Calculated properties

clean NiAl(110), C atom (in CO; bonded to O, and to Ni of the surface) of reacted W(CO)6 (split into C5O5W (on Al and Ni) and CO (on Ni)), θ = 1.08 nm⁻² / r2SCAN ΔSCF on r2SCAN+rVV10 geometries (remark: its lab check passed, but had no case like this; other products may be lower) / C 1s core-level binding energy relative to E_F (calibrated against one experimental peak) 286.13 eV
B2 LuMg (Pm-3m, No. 221) / RPBE + Boltzmann transport with electron-phonon scattering (remark: the same calculation in r2SCAN missed its lab check on Hall coefficients for a constant mean free path) / ordinary low-field Hall coefficient R_H at 295 K (negative for electrons) -1.61 ×10⁻¹⁰ m³/C / phonon-limited Hall mobility μ_H at 295 K 7.9 cm²/Vs